DFT results

[r2SCAN] In5S5Br (Pmn21): largest longitudinal component of the piezoelectric stress tensor in any direction = 0.29 C/m2, maximum longitudinal piezoelectric coefficient d33* = 6.6 pC/N, highest shear-mode piezoelectric charge coefficient = 6.1 pC/N, absolute hydrostatic piezoelectric constant dh = 7.6 pC/N, maximum longitudinal piezoelectric voltage coefficient = 39.2 mV m/N, (k_t²)_max = 1.3 %
[r2SCAN+rVV10 and r2SCAN] ordered Hg0.5Zn0.5Te (Cm): largest longitudinal component of the piezoelectric stress tensor in any direction = 0.09 C/m2, maximum longitudinal piezoelectric coefficient d33* = 1.9 pC/N, highest shear-mode piezoelectric charge coefficient = 3.2 pC/N, absolute hydrostatic piezoelectric constant dh = 0.3 pC/N, maximum longitudinal piezoelectric voltage coefficient = 14.2 mV m/N, (k_t²)_max = 0.1 %
[r2SCAN+rVV10 and r2SCAN] In3CuP2Te2 (P-4m2): largest longitudinal component of the piezoelectric stress tensor in any direction = 0.01 C/m2, maximum longitudinal piezoelectric coefficient d33* = 0.2 pC/N, highest shear-mode piezoelectric charge coefficient = 0.4 pC/N, absolute hydrostatic piezoelectric constant dh = 0.0 pC/N, maximum longitudinal piezoelectric voltage coefficient = 1.2 mV m/N, (k_t²)_max = 0.0 %
[r2SCAN] BeHgSe2 (P-4m2): largest longitudinal component of the piezoelectric stress tensor in any direction = 0.32 C/m2, maximum longitudinal piezoelectric coefficient d33* = 5.0 pC/N, absolute hydrostatic piezoelectric constant dh = 0.0 pC/N, maximum longitudinal piezoelectric voltage coefficient = 32.5 mV m/N, (k_t²)_max = 0.6 %, maximum e31,f of a clamped film = 0.41 C/m2
[r2SCAN] NbZnLaBaO6 (P1): largest longitudinal component of the piezoelectric stress tensor in any direction = 1.96 C/m2, maximum longitudinal piezoelectric coefficient d33* = 15.7 pC/N, highest shear-mode piezoelectric charge coefficient = 17.2 pC/N, absolute hydrostatic piezoelectric constant dh = 8.3 pC/N, maximum longitudinal piezoelectric voltage coefficient = 41.0 mV m/N, (k_t²)_max = 5.3 %
[r2SCAN+rVV10 and PBEsol+U] Zn4MnTe4Se (I-4): largest longitudinal component of the piezoelectric stress tensor in any direction = 0.04 C/m2, maximum longitudinal piezoelectric coefficient d33* = 0.7 pC/N, highest shear-mode piezoelectric charge coefficient = 1.2 pC/N, absolute hydrostatic piezoelectric constant dh = 0.0 pC/N, maximum longitudinal piezoelectric voltage coefficient = 7.2 mV m/N, (k_t²)_max = 0.0 %
[r2SCAN] PtGeSe (Pca21): largest longitudinal component of the piezoelectric stress tensor in any direction = 0.26 C/m2, maximum longitudinal piezoelectric coefficient d33* = 1.8 pC/N, highest shear-mode piezoelectric charge coefficient = 3.4 pC/N, absolute hydrostatic piezoelectric constant dh = 0.4 pC/N, maximum longitudinal piezoelectric voltage coefficient = 8.2 mV m/N, (k_t²)_max = 0.1 %
[r2SCAN] Na2ZnSiO4 (Pna21): largest longitudinal component of the piezoelectric stress tensor in any direction = 0.06 C/m2, maximum longitudinal piezoelectric coefficient d33* = 0.6 pC/N, highest shear-mode piezoelectric charge coefficient = 1.3 pC/N, absolute hydrostatic piezoelectric constant dh = 0.4 pC/N, maximum longitudinal piezoelectric voltage coefficient = 13.9 mV m/N, (k_t²)_max = 0.0 %
[r2SCAN] RhAsS (Pca21): largest longitudinal component of the piezoelectric stress tensor in any direction = 0.16 C/m2, maximum longitudinal piezoelectric coefficient d33* = 0.9 pC/N, highest shear-mode piezoelectric charge coefficient = 1.9 pC/N, absolute hydrostatic piezoelectric constant dh = 0.1 pC/N, maximum longitudinal piezoelectric voltage coefficient = 5.2 mV m/N, (k_t²)_max = 0.1 %
[r2SCAN] Al2Ag2Se3S (C2): largest longitudinal component of the piezoelectric stress tensor in any direction = 0.30 C/m2, maximum longitudinal piezoelectric coefficient d33* = 7.0 pC/N, highest shear-mode piezoelectric charge coefficient = 18.0 pC/N, maximum longitudinal piezoelectric voltage coefficient = 89.6 mV m/N, (k_t²)_max = 1.4 %, square of the largest thickness-shear coupling factor k = 4.9 %
[r2SCAN] Y5Lu3O12 (P1): largest longitudinal component of the piezoelectric stress tensor in any direction = 0.06 C/m2, maximum longitudinal piezoelectric coefficient d33* = 0.3 pC/N, highest shear-mode piezoelectric charge coefficient = 0.4 pC/N, absolute hydrostatic piezoelectric constant dh = 0.2 pC/N, maximum longitudinal piezoelectric voltage coefficient = 2.4 mV m/N, (k_t²)_max = 0.0 %
[r2SCAN] CdSiAsP (Cc): largest longitudinal component of the piezoelectric stress tensor in any direction = 0.14 C/m2, maximum longitudinal piezoelectric coefficient d33* = 1.4 pC/N, highest shear-mode piezoelectric charge coefficient = 3.4 pC/N, absolute hydrostatic piezoelectric constant dh = 0.2 pC/N, maximum longitudinal piezoelectric voltage coefficient = 12.0 mV m/N, (k_t²)_max = 0.1 %
[r2SCAN+U and HSE06] BaNiF5 (P212121): largest longitudinal component of the piezoelectric stress tensor in any direction = 0.08 C/m2, maximum longitudinal piezoelectric coefficient d33* = 1.4 pC/N, highest shear-mode piezoelectric charge coefficient = 3.3 pC/N, absolute hydrostatic piezoelectric constant dh = 0.0 pC/N, maximum longitudinal piezoelectric voltage coefficient = 19.6 mV m/N, (k_t²)_max = 0.1 %
[r2SCAN+U and HSE06] MoMg2O4 (P4122): largest longitudinal component of the piezoelectric stress tensor in any direction = 0.00 C/m2, maximum longitudinal piezoelectric coefficient d33* = 0.0 pC/N, highest shear-mode piezoelectric charge coefficient = 0.6 pC/N, absolute hydrostatic piezoelectric constant dh = 0.0 pC/N, maximum longitudinal piezoelectric voltage coefficient = 0.0 mV m/N, (k_t²)_max = 0.0 %
[r2SCAN+U and HSE06] hexagonal InMnO3 (P63cm): largest longitudinal component of the piezoelectric stress tensor in any direction = 0.56 C/m2, maximum longitudinal piezoelectric coefficient d33* = 2.8 pC/N, highest shear-mode piezoelectric charge coefficient = 3.5 pC/N, absolute hydrostatic piezoelectric constant dh = 0.2 pC/N, maximum longitudinal piezoelectric voltage coefficient = 18.6 mV m/N, (k_t²)_max = 0.6 %
[r2SCAN] Mo5Bi14O36 (C2): largest longitudinal component of the piezoelectric stress tensor in any direction = 0.93 C/m2, maximum longitudinal piezoelectric coefficient d33* = 7.6 pC/N, highest shear-mode piezoelectric charge coefficient = 10.2 pC/N, absolute hydrostatic piezoelectric constant dh = 9.3 pC/N, maximum longitudinal piezoelectric voltage coefficient = 20.3 mV m/N, (k_t²)_max = 1.9 %